DFT results

| Compound | Symmetry | System | Functional | D(E) averaged from about 0.2 eV below to about 0.2 eV above EF [states/eV per atom] |
|---|---|---|---|---|
| PtCdSb3 | I4mm, tetragonal | - | PBE+D3(BJ) | 0.502 |
| NbTiGe2 | Cmmm, orthorhombic | (010) surface plane, 4.8 Å thick layer | DFT (PBE) | 0.707 |